Compound & Space group & System & Theory & Remark & Result \\
\hline
W5Ag3 & Cmm2 & - & r2SCAN & - & electronic DOS in a window of about ±0.2 eV centered on the Fermi energy 0.555 states/eV per atom \\
Ca$_{8}$Co & No. 225 & - & SG4 & doubtful & electronic DOS in a window of about ±0.2 eV centered on the Fermi energy 0.797 states/eV per atom \\
NbTiN & No. 129 & - & r²SCAN+rVV10 & - & electronic DOS in a window of about ±0.2 eV centered on the Fermi energy 0.380 states/eV per atom \\
monoclinic BaBiO$_{3}$ & No. 12 & +4.5% [001] uniaxial strain & LDA & - & electronic DOS in a window of about ±0.2 eV centered on the Fermi energy 0.088 states/eV per atom; strain energy E$_{s}$ 16.11 meV atom⁻¹; uniaxial stress (+ tensile, − compressive) 7.254 GPa \\